DFT results

Ga at the Σ13 (510)[001] symmetric tilt grain boundary in bcc Mo, solute on the Mo site 3.0 Å away from the interface plane, boundary area of 0.76 nm² per solute atom; r2SCAN meta-GGA (remark: this method missed its lab check); ΔE_seg (bulk Mo substitutional reference, negative = exothermic segregation): -0.03 eV
S at the CSL interface of Mo(110) with two graphene layers, 1 solute atom/1.12 nm², supercell matching 16:22 surface cells, rotation θ = 6.2°, ε(graphene) = -0.1%, -2.6%; RPBE+D4 (remark: not checked against measurements; an idealized interface, with no sites tried inside the graphene; its dispersion energy is unsure; its electronic state is unsure); lowest segregation energy, referenced to a substitutional site in bulk Mo (negative values favour segregation): -2.33 eV